Calculated properties

aqueous cleavage of the Sn-O bond of Sn(CH3)(OH)2-OSn(OH)2CH3 (a cluster model of a tin-oxo resist) by H2O2 (keeping its O-O bond), 3 additional explicit water molecules, 1 M etchant, pathway in which the metal first binds the incoming group by ωB97M-V/SMD//B3LYP-D4 (remark: this method missed its lab check; the metal has fewer neighbors than in many solids, so may react far more easily than its film; the metal may hold too few waters; ωB97M-V's barriers on metals are below measured ones; forms with a further bridge, which can be much lower, were left out) -> ΔG‡(25 °C, largest rise from reactants or any earlier minimum) 29.5 kJ/mol, log10 of the Eyring rate constant per bond (s⁻¹) at 25 °C and 1 M etchant 7.6
aqueous-phase attack of the OH⁻ ion that cleaves the Si–N bond of Si(NH2)2(OH)-NHSiH3 (a cluster representing silicon nitride), no further explicit waters, etchant at 1 mol/L, associative path by ωB97M-V/C-PCM//B3LYP-D4 (remark: this method missed its lab check; with so few waters the separated reactants lie too high, so the etchant seems too reactive; ωB97M-V's Si-N barriers are far below those from measured etch rates) -> ΔG‡(25 °C, largest rise from reactants or any earlier minimum) 60.9 kJ/mol, log10 of the Eyring rate constant per bond (s⁻¹) at 25 °C and 1 M etchant 2.1
aqueous cleavage of the Hf-O bond of Hf(OH)3-OZr(OH)3 (a cluster model of doped or mixed HfO2) by OH⁻, 1 M etchant, +3 explicit H2O, hydrolytic cleavage by ωB97M-V/SMD//B3LYP-D4 (remark: this method missed its lab check; the metal has fewer neighbors than in many solids, so may react far more easily than its film; the metal may hold too few waters; ωB97M-V's barriers on metals are below measured ones; forms with a further bridge, which can be much lower, were left out) -> ΔG‡(25 °C, largest rise from reactants or any earlier minimum) 53.1 kJ/mol, log10 of the Eyring rate constant per bond (s⁻¹) at 25 °C and 1 M etchant 3.5
aqueous reaction between the F⁻ anion and SiF3-CH2SiH3 (a cluster analogue of SiC or SiCO) that breaks the Si–C linkage, explicit solvation by 3 further H2O, 1 mol dm⁻³ etchant, by an associative mechanism by ωB97M-V/SMD//B3LYP-D4 (remark: this method missed its lab check) -> ΔG‡(25 °C, largest rise from reactants or any earlier minimum) 122.8 kJ/mol, log10 of the Eyring rate constant per bond (s⁻¹) at 25 °C and 1 M etchant -8.7, decimal logarithm of the second-order Eyring rate coefficient per bond in dm³ mol⁻¹ s⁻¹ at 25 °C and infinite dilution -6.6
aqueous etch step in which HF plus H3O⁺ breaks the Si-O bond of Si(OH)F2-OH, 1 M pre-complexed etchant, +3 explicit H2O, associative route by ωB97M-V/C-PCM//B3LYP-D4 (remark: this method missed its lab check) -> ΔG‡(25 °C, largest rise from reactants or any earlier minimum) 54.9 kJ/mol, log10 of the Eyring rate constant per bond (s⁻¹) at 25 °C and 1 M preassociated etchant 3.2
aqueous cleavage of the Si-Ge bond of Si(OSiH3)3-GeH3 (a cluster model of SiGe under its native oxide) by F⁻, explicit solvation by 3 further H2O, 1 mol dm⁻³ etchant, by an associative mechanism by ωB97M-V/C-PCM//B3LYP-D4 (remark: this method missed its lab check; rough, as its top isn't a saddle; ωB97M-V's barriers for Ge and SiGe are far above those from measured etch rates) -> ΔG‡(25 °C, largest rise from reactants or any earlier minimum) 50.9 kJ/mol, log10 of the Eyring rate constant per bond (s⁻¹) at 25 °C and 1 M etchant 3.9
aqueous HF + H3PO4 etch step that breaks the Si-O bond of the SiO2 model cluster Si(OH)3-OSiH3, 1 M pre-complexed etchant, +3 explicit H2O, associative route by ωB97M-V/SMD//B3LYP-D4 (remark: this method missed its lab check) -> ΔG‡(25 °C, largest rise from reactants or any earlier minimum) 52.0 kJ/mol, log10 of the Eyring rate constant per bond (s⁻¹) at 25 °C and 1 M preassociated etchant 3.7
HF-promoted aqueous hydrolysis of Si(OH)F2-F at the Si-F bond, 3 additional explicit waters, etchant concentration 1 mol/L, associative mechanism, alternative to the lowest-energy path located by PBE0-D3(BJ)/SMD//B3LYP-D4 (remark: this method missed its lab check) -> ΔG‡(25 °C, largest rise from reactants or any earlier minimum) 55.8 kJ/mol
aqueous-phase attack of the H2F3⁻ ion that cleaves the Si–N bond of Si(NH2)2(OH)-NHSiH3 (a cluster representing silicon nitride), 3 additional explicit waters, etchant concentration 1 mol/L, associative mechanism, alternative to the lowest-energy path located by LC-ωPBE-D3(BJ)/SMD//B3LYP-D4 (remark: this method missed its lab check; ωB97M-V's Si-N barriers are far below those from measured etch rates) -> ΔG‡(25 °C, largest rise from reactants or any earlier minimum) 50.8 kJ/mol
Si-O bond-breaking reaction in wet etching of borosilicate glass (modeled as a Si(OH)3-OB(OH)2 cluster) by aqueous HF, explicit solvation by 3 further H2O, 1 mol dm⁻³ etchant, by an associative mechanism by ωB97M-V/SMD//B3LYP-D4 (remark: this method missed its lab check) -> ΔG‡(25 °C, largest rise from reactants or any earlier minimum) 63.2 kJ/mol, log10 of the Eyring rate constant per bond (s⁻¹) at 25 °C and 1 M etchant 1.7, decimal logarithm of the second-order Eyring rate coefficient per bond in dm³ mol⁻¹ s⁻¹ at 25 °C and infinite dilution 1.7
aqueous cleavage of the Si-N bond of Si(NH2)2-NH in the ring Si(NH2)2NH(SiH2NH) (a cluster model of silicon nitride) by water, 3 additional explicit water molecules, pure water, associative pathway, not the lowest one found by ωB97M-V/SMD//B3LYP-D4 (remark: this method missed its lab check; ωB97M-V's Si-N barriers are far below those from measured etch rates) -> ΔG‡(25 °C, largest rise from reactants or any earlier minimum) 73.7 kJ/mol
the aqueous cleavage of the Si-N bond of Si(NHSiH3)(NH2)2-NH2 (a cluster model of silicon nitride) by HF with H3O⁺, 3 further explicit waters, etchant at 1 mol/L, its parts already together, associative path by ωB97M-V/SMD//B3LYP-D4 (remark: this method missed its lab check; ωB97M-V's Si-N barriers are far below those from measured etch rates) -> ΔG‡(25 °C, largest rise from reactants or any earlier minimum) 31.0 kJ/mol, log10 of the Eyring rate constant per bond (s⁻¹) at 25 °C and 1 M preassociated etchant 7.4